{"compound": "Si DB with N_2O backbonding near the Si4O5N2/Si(001) interface", "system": "4.1 Å into the amorphous Si4O5N2 from interface 1, total charge 0, reaction: Si-H + HF → Si-F + H2", "method": "HISS", "remark": "one path at one site in one model; an end point may not be fully relaxed; more than one step, with one saddle converged; not checked against measurements", "forward barrier [eV]": 1.19}
{"compound": "O vacancy near the interface of m-HfO2(001) on a-SiO2", "system": "6.0 Å into the amorphous SiO2 from interface 1, total charge 0, reaction: Si-Si + a free H atom → Si• + H-Si, or a bridge of H", "method": "r2SCAN+rVV10", "remark": "one path at one site in one model; not checked against measurements", "forward barrier [eV]": 0.04, "reverse barrier [eV]": 0.74, "reaction energy (final less initial state) [eV]": -0.69}
{"compound": "an As dangling bond (backed by one As, one Ga and one In) near the interface of Al2O3 on As-terminated In0.5Ga0.5As(001)", "system": "1.3 Å into the In0.5Ga0.5As from interface 1, the upper As-terminated (001) face of In0.5Ga0.5As against Al2O3, total charge 0, reaction: As-H + H′2 → As-H′ + HH′", "method": "RPBE", "remark": "one path at one site in one model; not checked against measurements", "forward barrier [eV]": 2.05, "reverse barrier [eV]": 1.57, "reaction energy (final less initial state) [eV]": 0.47}
{"compound": "O3≡Si• dangling bond near the SiO2/Si0.75Ge0.25(110) interface, with the Si0.75Ge0.25 pseudomorphically strained to Si", "system": "4.3 Å into the amorphous SiO2 from interface 2, total charge 0, reaction: Si• + H2O → Si-OH + H", "method": "LC-ωPBE", "remark": "one path at one site in one model; an end point may not be fully relaxed; not checked against measurements", "forward barrier [eV]": 0.42, "reverse barrier [eV]": 1.11, "reaction energy (final less initial state) [eV]": -0.69}
{"compound": "a regular O atom near the interface of amorphous Al2O3 on β-Ga2O3(-201)", "system": "3.1 Å into the amorphous Al2O3 from interface 1, total charge +1, reaction: O-H → H on another O, sought towards the channel's middle", "method": "HISS", "remark": "one path at one site in one model; not checked against measurements", "forward barrier [eV]": 0.23, "reverse barrier [eV]": 0.23, "reaction energy (final less initial state) [eV]": -0.01}
{"compound": "Si dangling bond with three Si back-bonds in the near-interface region of Si(001) covered by Si2N2O", "system": "1.0 Å into the Si from interface 2, total charge 0, reaction: Si-H + H′2 → Si-H′ + HH′", "method": "HSE06 hybrid DFT", "remark": "one path at one site in one model; this method missed its lab check", "forward barrier [eV]": 1.89, "reverse barrier [eV]": 1.89, "reaction energy (final less initial state) [eV]": 0.00}
{"compound": "Si dangling bond (backed by three O) near the interface of SiO2 on Si(001) under 1.5% biaxial tension", "system": "3.6 Å into the amorphous SiO2 from interface 2, total charge 0, reaction: Si• + H2 → Si-H + H", "method": "HSE06 hybrid DFT", "remark": "one path at one site in one model; this method missed its lab check", "forward barrier [eV]": 0.47, "reverse barrier [eV]": 0.15, "reaction energy (final less initial state) [eV]": 0.32}
{"compound": "an O vacancy near the interface of amorphous HfO2 on amorphous InGaZnO4", "system": "0.5 Å into the amorphous InGaZnO4 from interface 2, total charge +2, reaction: H in the O vacancy + H on a nearby anion → the vacancy + H2", "method": "r2SCAN meta-GGA", "remark": "one path at one site in one model; the reactants have a lower arrangement; not checked against measurements", "forward barrier [eV]": 0.48, "reaction energy (final less initial state) [eV]": 0.24}
{"compound": "host Hf-O bond close to the interface of an amorphous HfO2 film on amorphous InGaZn4O7", "system": "1.7 Å into the amorphous HfO2 from interface 2, total charge 0, reaction: among the atoms of Hf-O + HF, a step that breaks In-F, Zn-F, Hf-O, Hf-O and O-H and forms Zn-O, O-H, Hf-F and Hf-F", "method": "RPBE", "remark": "one path at one site in one model; a more direct path may be much lower; may include a change elsewhere in the stack; not checked against measurements", "forward barrier [eV]": 1.79, "reverse barrier [eV]": 0.68}
{"compound": "oxygen vacancy near the a-SiO2/β-Ga2O3(010) interface", "system": "0.8 Å into the β-Ga2O3 from interface 1, total charge +1, reaction: H in the O vacancy → the vacancy + H on a nearby anion", "method": "HISS", "remark": "one path at one site in one model; may include a change elsewhere in the stack; not checked against measurements", "forward barrier [eV]": 1.99}
{"compound": "near-interface Ga dangling bond backed by three N, SiO2 on the polar faces of GaN", "system": "0.7 Å into the GaN from interface 1, the Ga face, (0001), of GaN against SiO2, total charge 0, reaction: Ga-H → bare Ga + H on a nearby anion", "method": "HISS", "remark": "one path at one site in one model; not checked against measurements", "forward barrier [eV]": 1.90, "reverse barrier [eV]": 0.08, "reaction energy (final less initial state) [eV]": 1.82}
{"compound": "oxygen vacancy (V_O) close to the interface between amorphous HfO2 and amorphous InGa3Zn2O8", "system": "5.5 Å into the amorphous HfO2 from interface 2, total charge +2, reaction: H in the O vacancy + H on a nearby anion → the vacancy + H2", "method": "HSE06 hybrid DFT", "remark": "one path at one site in one model; not checked against measurements", "forward barrier [eV]": 1.79, "reverse barrier [eV]": 0.06, "reaction energy (final less initial state) [eV]": 1.73}
{"compound": "oxygen vacancy (V_O) close to the interface between amorphous HfO2 and amorphous In2O3", "system": "1.0 Å into the amorphous HfO2 from interface 1, total charge +1, reaction: H in the O vacancy → the vacancy + H on a nearby anion", "method": "HISS", "remark": "one path at one site in one model; not checked against measurements", "forward barrier [eV]": 1.80, "reverse barrier [eV]": 1.89, "reaction energy (final less initial state) [eV]": -0.08}
{"compound": "host Si-O bond close to the interface of an amorphous SiO2 film on amorphous InGaZnO4", "system": "0.1 Å into the amorphous InGaZnO4 from interface 2, total charge 0, reaction: Si-O + HF → Si-F + H-O", "method": "HSE06 hybrid DFT", "remark": "one path at one site in one model; may include a change elsewhere in the stack; not checked against measurements", "forward barrier [eV]": 1.42, "reverse barrier [eV]": 1.14, "reaction energy (final less initial state) [eV]": 0.28}
{"compound": "Si dangling bond back-bonded to three N atoms near the Si3N4/GaN(1-100) interface", "system": "5.0 Å into the amorphous Si3N4 from interface 2, total charge 0, reaction: Si• + H2 → Si-H + H", "method": "RPBE", "remark": "one path at one site in one model; the released atom ends up bonded, not free; an end point may not be fully relaxed; the bonds that change differ from those named; more than one step, with one saddle converged; not checked against measurements", "forward barrier [eV]": 0.51}
{"compound": "C dangling bond (three Si back bonds) near the interface of SiO2 with the polar faces of 4H-SiC", "system": "0.8 Å into the 4H-SiC from interface 2, the C face, (000-1), of 4H-SiC against SiO2, total charge 0, reaction: C-H + H′2 → C-H′ + HH′", "method": "r2SCAN meta-GGA", "remark": "one path at one site in one model; the same calculation in HSE06 missed its lab check", "forward barrier [eV]": 3.39, "reverse barrier [eV]": 3.32, "reaction energy (final less initial state) [eV]": 0.06}
{"compound": "an O vacancy near the interface of Hf0.5Zr0.5O2/SiO2 on Si(001)", "system": "0.1 Å into the amorphous SiO2 from interface 2, the first interface of SiO2 with Hf0.5Zr0.5O2, total charge +2, reaction: H in the O vacancy + H on a nearby anion → the vacancy + H2", "method": "HSE06 hybrid DFT", "remark": "one path at one site in one model; more than one step, with one saddle converged; not checked against measurements", "forward barrier [eV]": 0.38, "reverse barrier [eV]": 1.19}
{"compound": "a Si dangling bond (backed by two Ge and one Si) near the interface of HfO2/SiO2 on Si0.75Ge0.25(001) strained to Si", "system": "0.6 Å into the Si0.75Ge0.25 from interface 4, the lower (001) face of Si0.75Ge0.25 against SiO2, total charge 0, reaction: Si-H + HF → Si-F + H2", "method": "r2SCAN meta-GGA", "remark": "one path at one site in one model; not checked against measurements", "forward barrier [eV]": 1.64}
{"compound": "an O vacancy near the interface of amorphous HfO2 on amorphous In3GaZn2O8", "system": "1.2 Å into the amorphous HfO2 from interface 2, total charge +1, reaction: H in the O vacancy → the vacancy + H on a nearby anion", "method": "HISS", "remark": "one path at one site in one model; not checked against measurements", "forward barrier [eV]": 1.97}
{"compound": "near-interface V_O, amorphous HfO2 on 1L WS2", "system": "2.1 Å into the amorphous HfO2 from interface 1, total charge +1, reaction: H in the O vacancy → the vacancy + H on a nearby anion", "method": "HISS", "remark": "one path at one site in one model; not checked against measurements", "forward barrier [eV]": 2.75}
{"compound": "missing O atom near the interface of a GeO2 film on Ge(001)", "system": "1.9 Å into the amorphous GeO2 from interface 1, total charge 0, reaction: Ge-Ge + H2 → Ge-H + H-Ge", "method": "RPBE", "remark": "one path at one site in one model; not checked against measurements", "forward barrier [eV]": 1.95, "reverse barrier [eV]": 1.34, "reaction energy (final less initial state) [eV]": 0.61}
{"compound": "Ga dangling bond back-bonded to three N atoms near the Al2O3/Al0.25Ga0.75N(0001) interface", "system": "0.9 Å into the Al0.25Ga0.75N from interface 1, the Ga face, (0001), of Al0.25Ga0.75N against Al2O3, total charge 0, reaction: Ga-H + H′2 → Ga-H′ + HH′", "method": "HSE06 hybrid DFT", "remark": "one path at one site in one model; not checked against measurements", "forward barrier [eV]": 1.13, "reverse barrier [eV]": 1.47, "reaction energy (final less initial state) [eV]": -0.35}
{"compound": "a Si dangling bond (backed by two Si and one O) near the interface of HfO2/SiO2 on Si(001)", "system": "0.5 Å into the Si from interface 4, the lower (001) face of Si against SiO2, total charge 0, reaction: Si-H + H2O → Si-OH + H2", "method": "HSE06 hybrid DFT", "remark": "one path at one site in one model; the molecule starts bonded to another atom; not checked against measurements", "forward barrier [eV]": 2.41}
{"compound": "Si dangling bond with three Si back-bonds in the near-interface region of Si(001) covered by Al2O3", "system": "0.5 Å into the Si from interface 2, the lower (001) face of Si against Al2O3, total charge 0, reaction: Si-H → bare Si + H in a nearby bond", "method": "r2SCAN meta-GGA", "remark": "one path at one site in one model; the same calculation in HSE06 missed its lab check", "forward barrier [eV]": 2.33, "reverse barrier [eV]": 0.69, "reaction energy (final less initial state) [eV]": 1.64}
{"compound": "regular network O atom close to the interface of amorphous Al2O3 on amorphous InGa3Zn2O8", "system": "6.3 Å into the amorphous InGa3Zn2O8 from interface 1, total charge +1, reaction: O-H → H on another O, sought towards the channel's middle", "method": "HISS", "remark": "one path at one site in one model; not checked against measurements", "forward barrier [eV]": 0.83, "reverse barrier [eV]": 0.72, "reaction energy (final less initial state) [eV]": 0.11}
{"compound": "an O vacancy near the interface of amorphous Al2O3 on amorphous InGaZn4O7", "system": "0.1 Å into the amorphous Al2O3 from interface 1, total charge +1, reaction: H in the O vacancy → the vacancy + H on a nearby anion", "method": "HISS", "remark": "one path at one site in one model; not checked against measurements", "forward barrier [eV]": 1.75, "reverse barrier [eV]": 1.08, "reaction energy (final less initial state) [eV]": 0.67}
{"compound": "oxygen vacancy (V_O) close to the interface between amorphous Hf0.5Zr0.5O2 and amorphous SiO2", "system": "1.2 Å into the amorphous Hf0.5Zr0.5O2 from interface 1, total charge +1, reaction: H in the O vacancy → the vacancy + H on a nearby anion", "method": "HISS", "remark": "one path at one site in one model; not checked against measurements", "forward barrier [eV]": 3.08, "reverse barrier [eV]": 0.56, "reaction energy (final less initial state) [eV]": 2.52}
{"compound": "O vacancy near the (0001)-oriented 4H-SiC/Al2O3 interface", "system": "0.8 Å into the amorphous Al2O3 from interface 1, the Si face, (0001), of 4H-SiC against Al2O3, total charge +1, reaction: H in the O vacancy → the vacancy + H on a nearby anion", "method": "HISS", "remark": "one path at one site in one model; not checked against measurements", "forward barrier [eV]": 2.88}
{"compound": "oxygen vacancy (V_O) close to the interface between amorphous La2O3 and amorphous SiO2", "system": "6.1 Å into the amorphous La2O3 from interface 1, total charge +1, reaction: H in the O vacancy → the vacancy + H on a nearby anion", "method": "HISS", "remark": "one path at one site in one model; may include a change elsewhere in the stack; a lower spin state wasn't relaxed; not checked against measurements", "forward barrier [eV]": 2.53, "reverse barrier [eV]": 0.88, "reaction energy (final less initial state) [eV]": 1.66}
{"compound": "host In-O bond close to the interface of an amorphous Al2O3 film on amorphous In3GaZn2O8", "system": "3.3 Å into the amorphous In3GaZn2O8 from interface 2, total charge 0, reaction: In-O + H2O → In-OH + H-O", "method": "HISS", "remark": "one path at one site in one model; an end point may not be fully relaxed; not checked against measurements", "forward barrier [eV]": 0.44, "reverse barrier [eV]": 0.92, "reaction energy (final less initial state) [eV]": -0.48}